Computed values

formula & system & theory & remark & spin-state splitting E$_{BS}$-singlet − E$_{triplet}$ [kJ mol⁻¹] \\
\hline
gaseous [MoCl5]2 & - & r2SCAN-D4//PBE0-D3(BJ) & a ground state's spin is unsure & 0.9 \\
gaseous TaI3 & - & ωB97M(2)//PBE0-D3(BJ) & - & 13.9 \\
gaseous MoCl4(thf)2 & thf: tetrahydrofuran & ωB97M-V//PBE0-D3(BJ) & - & 27.5 \\
gaseous TiF2 & - & r2SCAN-D4//PBE0-D3(BJ) & - & 38.0 \\
gaseous NiCl2(AsH3) & - & ωB97M-V//PBE0-D3(BJ) & - & 41.2 \\
gaseous [VBr4]2 & - & ωB97M-V//PBE0-D3(BJ) & a ground state's spin is unsure & 0.1 \\
gaseous IrI & - & ωB97M-V//PBE0-D3(BJ) & spin-orbit coupling is treated only roughly & 34.4 \\
gaseous Fe(PF3)3 & - & ωB97M(2)//PBE0-D3(BJ) & - & 61.1 \\
gaseous Ru(dmamp)2 & dmamp: 1-dimethylamino-2-methyl-2-propoxo & ωB97M-V//PBE0-D3(BJ) & - & 10.1 \\